First-principles data

| formula | symmetry | system | theory | remark | result |
|---|---|---|---|---|---|
| adsorbate-free Ir(111) | - | C atom (bonded to 3 H, and to Ir of the surface) of intact adsorbed CH3, adsorption density 0.98 nm⁻² | r2SCAN on r2SCAN+rVV10 geometries | - | Bader charge of C (ground state) -0.19 e; Bader charge of C (with the core hole, counting its charge) -1.10 e; adsorbate's gain of Bader electrons with the core hole (which overstates the charge transfer) 0.67 |
| W$_{5}$Si$_{3}$ | I4/mcm, tetragonal | migration of a lattice Si atom into a neighboring V_Si site, 3.33 Å jump between equivalent Si(8h) sites, fractional displacement (-0.16, -0.16, -0.5) | LAK + a wind-force scattering model | the same calculation in r2SCAN missed its lab check; its sign is often wrong in transition metals | electron-wind coefficient K, the wind's effective charge times the resistivity (negative if pushed along the electron flow) (current along the jump) 54 μΩ cm |
| gas-phase reaction Pb(NEt2)2 → PbH(NEt2) + EtN=CHMe | - | - | PBE0-D3(BJ) | not checked against measurements | reaction enthalpy at 298 K 86.7 kJ/mol; reaction entropy at 298 K and 1 bar 190 J/(mol K) |
| wurtzite GaN | - | V$_{Ga}$-Al$_{Ga}$, charge -1, spin 1, about C1 symmetry, nucleus: Ga with 4 N at 1.92 to 1.95 Å, 1.93 Å from the atom with the most spin | HSE06 | - | quadrupole coupling eQVzz/h of ⁶⁹Ga -13.7 MHz; field-gradient asymmetry η 0.65; net spin on the atom (in its Voronoi cell) -0.003 electrons; net s spin on the atom (in its PAW sphere) -0.005 electrons; net p spin on the atom (in its PAW sphere) -0.011 electrons; net d spin on the atom (in its PAW sphere) 0.010 electrons |
| formation of the C$_{6}$H$_{6}$⁺/Ru(C$_{6}$H$_{6}$)⁻ ion pair in electron collisions with free Ru(C$_{6}$H$_{6}$)$_{2}$ molecules | - | - | r2SCAN-D4//ωB97X-D3(BJ) | not checked against measurements | thermochemical threshold energy at 0 K 10.41 eV |
| amorphous Ga-Zn oxide (Ga:Zn = 1:5) | - | O atom (bonded to 4 Zn at 1.91 to 2.04 Å), defect-free, quenched sample 2 | HSE06 on r2SCAN geometries | such values missed their lab check; a learned potential made the glass | quadrupole coupling C_Q of ¹⁷O 2.15 MHz |
| the reaction NH2* → NH* + H* on Si-terminated tetragonal MoSi2(112) precovered with 9.7 N per nm² | - | 1.24 nm² cell | RPBE//rev-vdW-DF2 | the surface itself rearranges; the layer rearranges into a lower form than its reference; the layer has a lower arrangement that the search missed; the barrier may be too high, as the path starts above the reactants' lowest state; may include a further rebuilding of the surface; the barrier may be too low, as DFT didn't follow the whole path | reverse activation barrier from the separately adsorbed products 2.52 eV |
| amorphous oxide with a metal composition of In:Ga:Zn = 3:2:1 | - | O atom (bonded to 2 In and 1 Ga at 1.80 to 2.17 Å), pristine structure from quench run 1 | r2SCAN with semicore states | such values missed their lab check; a learned potential made the glass | quadrupole coupling C_Q of ¹⁷O 5.67 MHz |
| CoSi | P2$_{1}$3, cubic | point defect V$_{Si}$[0], referenced to elemental Si | RPBE on rescaled r2SCAN geometries | not checked against measurements | defect formation energy 2.51 eV |
| 4H-SiC | - | point defect Bi$_{C}$, polytype 4H, site C_h, q = +1, N$_{def}$ = 1E20 cm^-3, carrier scattering excluded, direction-averaged | r2SCAN + T-matrix and Boltzmann transport | this method missed its lab check on dopants that give free carriers; the defect's scattering is probably a little low | lattice thermal conductivity at 300 K (with only the defect's force-constant change) 274 W/(m K) |
| amorphous In-Zn-O with In:Zn = 2:1 | - | O atom (bonded to 3 In and 1 Zn; 3.54 Å from the defect) at interstitial H (charge +1; as a hydroxyl; nearest metals Zn at 2.3 Å, In at 2.6 Å, In at 2.7 Å, In at 2.8 Å and In at 2.8 Å) | LAK on r2SCAN geometries | such values missed their lab check; a learned potential made the glass | quadrupole coupling C_Q of ¹⁷O -3.24 MHz |
| bare, unpassivated (110) RuAl | - | surface Ru atom (bonded to 6 Al and 4 Ru, and to O of the adsorbate; 0.1 Å above the adsorbate-free surface's top heavy atom) beside intact adsorbed iPrOH, adsorption density 1.00 nm⁻² | r2SCAN+rVV10 | - | shortest bond length Ru-Al 2.58 Å; longest bond length Ru-Al 2.64 Å; shortest bond length Ru-Ru 2.97 Å; longest bond length Ru-Ru 3.04 Å; bond length Ru-O (to the adsorbate) 2.26 Å |
| bare (0001) face of beta-Si$_{3}$N$_{4}$ | - | C atom (bonded to O, and to N and Si of the surface) of intact adsorbed CO, adsorption density 0.67 nm⁻² | PBEsol ΔSCF on r2SCAN+rVV10 geometries | not checked against measurements; the surface is metastable, as it has a lower form; less sure, as electrons probably drifted into a level that the hole pulls down | core-level C 1s binding-energy shift (relative to C bonded to O in gaseous CO) -3.46 eV |
| CO adsorbed on bare θ-TaN(0001), ending in Ta | - | coverage 1.12 per nm², intact | r2SCAN+rVV10 | a lower site may have been missed; the surface is metastable, as it has a lower form | shortest bond from adsorbate O to surface Ta 2.20 Å; shortest bond from adsorbate C to surface Ta 2.01 Å; largest change in C-O bond length on adsorption 0.237 Å |
| gas-phase dissociative ionization e⁻ + EtOH → OEt⁺ (rearranged) + H + 2 e⁻ | - | parent molecule: ethanol | B2GP-PLYP-D3(BJ)//ωB97X-D3(BJ) | this method's mean absolute error is over its lab check's limit | thermochemical threshold energy at 0 K 10.60 eV |
| ZnGaInO$_{4}$ | P2/m, monoclinic | F$_{i}$-F$_{O}$, Ga and Zn ordered in rows, charge +1, spin 1/2, on the O site with 2 Ga and 2 Zn at a mean 1.99 Å, about C1 symmetry, nucleus: Ga with 4 O at 1.81 to 1.86 Å, 1.81 Å from the atom with the most spin | HSE06 | - | quadrupole coupling eQVzz/h of ⁶⁹Ga 8.66 MHz; field-gradient asymmetry η 0.82; net spin on the atom (in its Voronoi cell) -0.009 electrons; net s spin on the atom (in its PAW sphere) -0.004 electrons; net p spin on the atom (in its PAW sphere) -0.008 electrons |